{"formula": "Cs2RhF4Cl2", "sg": "I4/mmm", "case": "neutral Cl interstitial, 36-atom cell", "xc": "GGA-PBEsol", "remark": "doubtful: the moment doesn't fit the electron count, so bands are partly filled on this k-mesh", "total spin magnetic moment of the cell [μB]": 1.946, "largest atomic spin magnetic moment [μB]": 0.563}
{"formula": "As2B4PSb", "sg": "Pmm2, no. 25", "case": "neutral V_P, 32-atom supercell", "xc": "r²SCAN", "remark": "doubtful", "total spin magnetic moment of the cell [μB]": 0.500, "largest atomic spin magnetic moment [μB]": 0.244}
{"formula": "double perovskite Ba2CoO6Re", "case": "neutral V_O, 40-atom supercell", "xc": "vdW-DF2", "remark": "not the ground state", "total spin magnetic moment of the cell [μB]": 7.997, "largest atomic spin magnetic moment [μB]": 2.180}
{"formula": "wolframite-type MgMoO4", "sg": "P2/c", "case": "In substituting for Mg, 1 in 4", "xc": "r²SCAN", "total spin magnetic moment of the cell [μB]": 1, "largest atomic spin magnetic moment [μB]": 0.545}
{"formula": "Cd2CuGaS4", "sg": "Cm, no. 8", "case": "Sn_Ga, substituted fraction x = 1/4", "xc": "BEEF-vdW", "remark": "doubtful", "total spin magnetic moment of the cell [μB]": 0.335, "largest atomic spin magnetic moment [μB]": 0.062}
{"formula": "AlB2GaP4", "sg": "Pm, no. 6", "case": "neutral V_P (site 2 of 4), 64-atom supercell", "xc": "r²SCAN+rVV10", "total spin magnetic moment of the cell [μB]": 1, "largest atomic spin magnetic moment [μB]": 0.164}
{"formula": "chalcopyrite zinc germanium diphosphide", "sg": "I-42d, no. 122", "case": "Co_Ge, substituted fraction x = 1/8", "xc": "r²SCAN+rVV10", "total spin magnetic moment of the cell [μB]": 1, "largest atomic spin magnetic moment [μB]": 1.062}
{"formula": "EuPt2Si2", "sg": "Fmmm, no. 69", "case": "neutral Si_Pt, 30-atom supercell", "xc": "GGA-PBEsol", "total spin magnetic moment of the cell [μB]": 0.000, "largest atomic spin magnetic moment [μB]": 6.648}
{"formula": "La3MnGaS7", "sg": "P63", "case": "neutral La vacancy, 24-atom cell", "xc": "MGGAC", "remark": "not the ground state", "total spin magnetic moment of the cell [μB]": 6.996, "largest atomic spin magnetic moment [μB]": 3.860}
{"formula": "cesium strontium trifluoride", "sg": "P4/mbm, no. 127", "case": "neutral Cs_i, 30-atom supercell", "xc": "r²SCAN0", "remark": "doubtful", "total spin magnetic moment of the cell [μB]": 0.500, "largest atomic spin magnetic moment [μB]": 0.078}
{"formula": "BeHgS2", "sg": "I-42d", "case": "Ag substituting for Be, 1 in 8", "xc": "r²SCAN", "remark": "doubtful", "total spin magnetic moment of the cell [μB]": 0.341, "largest atomic spin magnetic moment [μB]": 0.064}
{"formula": "Co2NbTe3", "sg": "P2_1/m, no. 11", "case": "neutral V_Te (next to 3 Co and 2 Nb), 24-atom supercell", "xc": "HISS", "total spin magnetic moment of the cell [μB]": 12, "largest atomic spin magnetic moment [μB]": 1.973}
{"formula": "Ba3NiO4", "sg": "R-3c", "case": "N substituting for O (next to 6 Ba), 1 in 16", "xc": "GGA-PBEsol", "total spin magnetic moment of the cell [μB]": 9, "largest atomic spin magnetic moment [μB]": 1.249}
{"formula": "O8SiTi3", "sg": "Cm, no. 8", "case": "vanadium atom occupying a titanium lattice site (5-fold site), substituted fraction x = 1/9", "xc": "LDA+U", "total spin magnetic moment of the cell [μB]": 1, "largest atomic spin magnetic moment [μB]": 0.979}
{"formula": "LT-GePtTi", "case": "Br_Ge, substituted fraction x = 1/8", "xc": "r²SCAN", "remark": "doubtful: the moment doesn't fit the electron count, so bands are partly filled on this k-mesh", "total spin magnetic moment of the cell [μB]": 0.751, "largest atomic spin magnetic moment [μB]": 0.091}
{"formula": "orthorhombic barium silicide", "sg": "Pnma, no. 62", "case": "Cl_Si (site 1 of 3), doped with 3.12% chlorine", "xc": "r²SCAN+D4", "total spin magnetic moment of the cell [μB]": 1, "largest atomic spin magnetic moment [μB]": 0.123}